B19 TiPd [Pmma] | DFT (PBE) | formation energy per atom: -0.5 eV per atom
LaInTe2 [Pmmn] | hybrid DFT (HSE06) | formation energy per atom: -1.3 eV per atom
Pa3UN6 [P3m1, #156] | DFT (PBE) | formation energy per atom: -1.6 eV per atom
BaHgO2 [Pnnm, #58] | HSEsol | formation energy per atom: -1.6 eV per atom
CsLuCd3Te5 [R3m, #160] | DFT (r2SCAN) | formation energy per atom: -1.0 eV per atom
Tl3Bi2Mn2Cl13 [Cm, #8] | DFT (r2SCAN) | formation energy per atom: -1.3 eV per atom
K2PdTeO5 [P21/m, #11] | DFT (r2SCAN) | formation energy per atom: -1.4 eV per atom
Cs3NiO2(O2)2 [P-1, #2] | r²SCAN+U | formation energy per atom: -1.1 eV per atom
LiSmSe2 [R-3m, #166] | DFT (PBEsol) | formation energy per atom: -1.7 eV per atom
Ti3Mn [Pm-3n, #223] | DFT (PBEsol) | formation energy per atom: 0.1 eV per atom
Y3Sc2Ni5Sb5 [Imm2, #44] | DFT (r2SCAN) | formation energy per atom: -1.0 eV per atom
Cs3Ag2AuBi2 [C2/m, #12] | DFT (PBE) | formation energy per atom: -0.3 eV per atom
BeHPO4·2H2O [P1] | r²SCAN+rVV10 | formation energy per atom: -1.8 eV per atom
ZnIn2S4 [P-3m1, #164] | r²SCAN+rVV10 | formation energy per atom: -0.7 eV per atom
WIr [P4/mmm, #123] | DFT (PBE) | formation energy per atom: -0.3 eV per atom
Fe6InGaSn2 [R3m, #160] | DFT (r2SCAN) | formation energy per atom: 0.0 eV per atom